Computed values

Crystal & Symmetry & System & Method & Remark & Result \\
\hline
Pb3Sb2O8 & C2/m & +3% biaxial strain in the (001) plane & r2SCAN+rVV10 & - & harmonic mean of the directional hole effective masses 1.432 m0; energy difference ΔE with respect to the unstrained lattice 5.966 meV per atom; avg. in-plane stress (+ = tension) 2.105 GPa \\
Na2H11PO8 & Pmn21 & -1.5% uniaxial strain along [100] & PET-OMat-S+D3(BJ) (machine-learned potential) & - & min. optical phonon freq. at Γ (imag. as negative) 59.05 1/cm \\
Sn3Pb3Se4Te2 & C2/m & +4.5% shear strain between [010] and [001] & SOGGA & - & energy difference ΔE with respect to the unstrained lattice 2.804 meV per atom; shear stress 0.693 GPa \\
CdPbSTe & R3m & at 1.5 GPa & DFT (r2SCAN) & - & volume per atom 26.6 Å3/atom \\
La3Cu2Zn4 intermetallic & C2/m & - & hybrid DFT (HSE06) & - & volume per atom 22.4 Å3/atom \\
Au4Ag2In3 & C2/m & - & TM & doubtful: it relaxed to a cell whose proportions differ from the given one's by over 8% & mean density of states in a window of roughly ±0.2 eV centred on E_F 0.299 states/eV per atom \\
LiCrS2 & P-3m1 & - & DFT (PBEsol) & not the ground state & total magnetic moment per atom 0.75 μ_B/atom \\
MgLi2SiS4 & I-42m & - & r2SCAN-L & - & harmonic mean of the directional hole effective masses 1.555 m0 \\
NbFeIrNi intermetallic & Pmmm & -1.5% biaxial strain in the (001) plane & TPSS & - & mean density of states in a window of roughly ±0.2 eV centred on E_F 0.485 states/eV per atom; avg. Fermi velocity v_F 4.221 10⁵ m/s; spin polarisation near the Fermi level -51.60 %; largest local magnetic moment (spin contribution) 1.916 μ_B \\
tin niobium nitride Sn3NbN & Pm-3m & - & hybrid DFT (HSE06) & - & mean density of states in a window of roughly ±0.2 eV centred on E_F 0.440 states/eV per atom \\
titanium indium nitride Ti6In2N & P-3m1 & - & SOGGA & - & enthalpy of formation -0.66 eV atom⁻¹ \\
strontium cadmium arsenide SrCd2As2 & P-3m1 & +1.6% uniaxial strain along [0001], other dimensions held & HSE06@PBE & - & computed min. direct gap 0.717 eV \\
Ti2Nb2B3 & R-3m & - & OFR2 & - & mean density of states in a window of roughly ±0.2 eV centred on E_F 0.861 states/eV per atom \\
calcium tin oxide Ca2SnO4 & Pbam & -1.5% biaxial strain in the (010) plane & DFT (PBEsol) & - & energy difference ΔE with respect to the unstrained lattice 4.460 meV per atom; avg. in-plane stress (+ = tension) -3.484 GPa \\
La4Al3In intermetallic & C2/m & - & hybrid DFT (HSE06) & - & mean density of states in a window of roughly ±0.2 eV centred on E_F 0.403 states/eV per atom; VRH shear modulus G 35.63 GPa; E_Hill 87.79 GPa; Poisson's ratio (Voigt–Reuss–Hill average) 0.232; longitudinal sound velocity v_l (polycrystalline) 4.247 km/s; polycrystalline shear wave velocity 2.508 km/s \\
Al3GaP3As & R3m & - & DFT (PBEsol) & - & CBM effective mass 0.33 m0 \\